DFT results

At the HSE06 level, a 2D sheet of SnSSe shows a calculated minimum direct energy gap of 2.200 eV.